DFT results

At the r2SCAN+D4 level, a (0001)-oriented surface of CuTe (P3m1) shows a surface energy γ of 0.24 J m⁻².
According to r²SCAN, a (213)-oriented surface of Al2GeV (I4/mmm) has a surface energy γ of 1.28 J m⁻².
At the r²SCAN level, a (0001)-oriented surface of CsNbO6Te (P312) (remark: may be polar) shows a surface energy γ of 0.79 J m⁻².
According to r2SCAN+rVV10, a (110)-oriented surface of BCuS2 (I-42d) has a surface energy γ of 0.56 J m⁻².
According to r²SCAN, a (0001)-oriented surface of Ca2H2O4 (R-3m) has a surface energy γ of 0.14 J m⁻².
According to r²SCAN, a (10-10)-oriented surface of BLaNi4 (P6/mmm) (spin-unpolarized) has a surface energy γ of 1.81 J m⁻².
At the r2SCAN+rVV10 level, a (101)-oriented surface of ordered In0.5Al0.5P (P41212) shows a surface energy γ of 0.88 J m⁻².
At the r2SCAN+rVV10 level, a (10-17)-oriented surface of B4W (R-3m) shows a surface energy γ of 3.03 J m⁻².
According to r2SCAN+rVV10, the (0001) surface of WSe2 (P63/mmc) has a surface energy γ of 0.20 J m⁻².
According to r²SCAN, the (10-10) surface of ScZrNi6 (P-6m2) has a surface energy γ of 2.14 J m⁻².
At the r²SCAN level, a (112)-oriented surface of AgGeInS4 (I-4) shows a surface energy γ of 0.49 J m⁻².
At the r²SCAN level, a (001)-oriented surface of AsLi3S8Zn4 (P-4) shows a surface energy γ of 0.52 J m⁻².
According to r2SCAN+rVV10, a (210)-oriented surface of ordered In0.5Al0.5As (Pna21) has a surface energy γ of 0.75 J m⁻².
According to r²SCAN, a (010)-oriented surface of AlFe (P21/m) has a surface energy γ of 1.66 J m⁻².
At the r²SCAN level, a (001)-oriented surface of Ca4Ga2O12PaTa (P-1) shows a surface energy γ of 0.98 J m⁻².
At the r2SCAN+U+rVV10 level, the (001) surface of Fe2O(NO3)4 (C2) shows a surface energy γ of 0.18 J m⁻².
According to r2SCAN+rVV10, a (0001)-oriented surface of NiP2S6Sn (R3) has a surface energy γ of 0.13 J m⁻².
At the r²SCAN level, a (210)-oriented surface of O12W3Y2 (P213) (remark: perhaps lowered by a distortion) shows a surface energy γ of 0.65 J m⁻².
At the r2SCAN+rVV10 level, the (100) surface of BiHgO2Cl (P21/m) shows a surface energy γ of 0.37 J m⁻².
According to r²SCAN, a (10-11)-oriented surface of BNi4Sr (P6/mmm) (spin-unpolarized) has a surface energy γ of 1.59 J m⁻².
According to r²SCAN, a (110)-oriented surface of CuGaHg2 (I4/mcm) has a surface energy γ of 0.52 J m⁻².
According to r2SCAN+rVV10, a (42-1)-oriented surface of ordered TiRu2Sn0.4Si0.6 (C2/m) has a surface energy γ of 2.74 J m⁻².
According to r²SCAN, a (0001)-oriented surface of Mo3Ni7P11S2Ta2 (P3m1) (spin-unpolarized) has a surface energy γ of 0.04 J m⁻².
According to r²SCAN, the (210) surface of TiMo (Pm-3m) has a surface energy γ of 2.28 J m⁻².